First-principles data

LDA run on Li₃VSe₄ (P4̄3m) finished: conduction-band effective mass = 1.88 m_e
CAM-B3LYP run on Ru3As7P5 (P1) finished: calculated electronic band gap = 4.20 eV
PBEsol+D3 run on ordered Cd₀.₂₅Hg₀.₅Zn₀.₂₅Te (Pmm2) (remark: without LO-TO splitting) finished: highest optical phonon frequency at Γ = 190 cm⁻¹
GGA-PBEsol run on Pb2GaNbO6 (P4/mmm) finished: wavenumber of the lowest-lying optical phonon at the Brillouin zone centre (negative if imaginary) = -120.7 cm⁻¹
DD-RSH-CAM run on CdS (R3m) finished: calculated direct band gap = 2.714 eV [measured: CdS (P63mc): band gap = 2.4 eV (295 K)]
Stillinger-Weber (force field) run on ordered Cd₀.₇₅Zn₀.₂₅S₀.₅Te₀.₅ (R3m) finished: elastic stiffness constant C44 = 26.13 GPa, isotropic Poisson ratio (VRH) = 0.282, longitudinal acoustic velocity (polycrystalline average) = 4.094 km/s, transverse sound velocity vt of the polycrystalline aggregate = 2.255 km/s, Debye temperature derived from elastic moduli = 247.0 K
HSE run on YPdCdGe2 (I-4m2) finished: mean atomic volume = 19.4 A^3/atom
GGA-PBEsol run on Pd₃Cu₂Ge (Cmmm), uniaxial [010] strain of -2% finished: calculated electronic band gap = 0.00 eV
r²SCAN run on Mn₂Rh₂BiSb (P4̄m2) finished: D(E) averaged from about 0.4 eV below to about 0.4 eV above EF = 0.616 states/eV per atom, spin polarization near EF = 1.44 %, highest zone-center phonon frequency of the computed cell = 202.0 cm⁻¹, largest local spin magnetic moment μ_spin = 4.151 μB, mixing energy relative to MnRhSb and MnRhBi in the F4̄3m structure = 0.948 meV/atom
PET-OMAD-S (machine-learned potential) run on ordered PtGeTe₀.₅S₀.₅ (P2₁), at p = 10 GPa (remark: without LO-TO splitting) finished: highest optical phonon frequency at Γ = 322 cm⁻¹
r²SCAN run on Na₂LiBrI₂ (Cmcm) finished: ε∞ (isotropic average) = 3.187, orientationally averaged refractive index in the long-wavelength limit = 1.785
r²SCAN run on Hf₃Rh₆Zn₂Ga (Immm), at p = 15 GPa finished: unit-cell edge length a = 4.307 Å, cell parameter along the b axis = 6.133 Å, c-axis length = 12.91 Å, D_calc = 13.18 g/cc, average nearest-neighbor distance = 2.636 Å, shortest center-to-vertex distance in the Zn coordination polyhedron = 2.647 Å
r²SCAN+D3(BJ) run on RbCsZnO₂ (I4mm) finished: ΔEf = -1.42 eV atom⁻¹
GGA-PBEsol run on NaAgPbSnCl₆ (R3) finished: conduction-band effective mass = 0.97 m_e
PET-OMat-S (machine-learned potential) run on HfNb2N (P4/nmm) finished: bulk modulus B = 192 GPa
GGA-PBEsol run on Pd₂NiAl₃ (P4/mmm) finished: D(E) averaged from about 0.2 eV below to about 0.2 eV above EF = 0.361 states/eV per atom, orientationally averaged unscreened plasma frequency = 7.189 eV, ωp (basal plane) = 7.404 eV, c-axis Drude plasma frequency = 6.740 eV, ρ × λ (directional average) = 8.524 10⁻¹⁶ Ω m², in-plane ρλ product = 7.962 10⁻¹⁶ Ω m²